Formula; Symmetry; Case; Functional; Remark; Result
orthorhombic Bi3In5S3; Pmm2, no. 25; -; r2SCAN; -; "reflectance at 589 nm 37.42 %; extinction coefficient k at 589 nm 1.495; n at 193 nm 1.087; extinction coefficient k at 193 nm 1.703"
Fe7Pt; Cmmm; +2% biaxial strain in the (010) plane, other dimensions held; PBEsol; doubtful; E_strained − E_unstrained 13.08 meV atom⁻¹
Mg2PbZnTe4; Cm; -; PET-OMAD-S (machine-learned potential); -; formation energy -0.5 eV/atom
monoclinic AgNa2S6Tl3; C2/m, no. 12; biaxially strained by +0.75% in the (001) plane; SCAN+rVV10; -; "E_strained − E_unstrained 0.715 meV atom⁻¹; average of the two in-plane principal stresses (tension taken as positive) 0.780 GPa"
monoclinic Au2CdGeSe3Te; Cm, no. 8; -; r2SCAN; -; "calculated density 7.199 g/cm³; mean nearest-neighbour distance 2.492 Å; a 8.658 Å; lattice parameter b 8.445 Å; c-axis lattice parameter 7.304 Å; ∠(a, c) of the conventional cell 125.4 °"
hexagonal KO2Sc; P63/mmc, no. 194; under 10 GPa pressure; r2SCAN; -; "G_Hill 83.30 GPa; isotropic Young's modulus in the Voigt–Reuss–Hill (VRH) scheme 211.3 GPa; C11 287.1 GPa; C12 100.7 GPa; C13 80.21 GPa"
trigonal Al6AsP2Sb3; P3m1, no. 156; -; r2SCAN; -; "isotropic aggregate V_S 3.228 km s⁻¹; θ_D from the mean sound velocity 364.4 K"
tetragonal AgCu3; I4/mmm, no. 139; -; r2SCAN; -; computed band gap 0.0 eV
monoclinic F8HfSn2; C2/m, no. 12; -; sX-LDA; -; computed band gap 4.7 eV
monoclinic CdMgSe6Zn4; Cm, no. 8; keeping the MgCdZn4S6 lattice; HSE06+BSE; -; 589 nm refractive index with excitonic contributions included 2.737
tetragonal Au2LaLi2; I4/mmm, no. 139; -; PBEsol; -; computed band gap 0.0 eV
trigonal Pd3S3Se2Te; P3m1, no. 156; -; rev-vdW-DF2; -; atomic volume 19 Å³/atom
rhombohedral Bi2O6SnZr; R3, no. 146; +3% shear deformation between [0001] and [1-100]; r2SCAN; -; "E_strained − E_unstrained 0.421 meV atom⁻¹; τ 0.315 GPa"
TiNbMn4; P-3m1; -; PBEsol; -; formation energy -0.3 eV/atom
TiPt2Al; P4/mmm; -3% biaxial strain in the (001) plane; PET-MAD-S 1.6 (machine-learned potential); -; atomic volume 14 Å³/atom
monoclinic AsH4Rb; C2, no. 5; -; RPA@r²SCAN; doubtful: it includes the strain energy of another functional's geometry; formation energy 0.0 eV/atom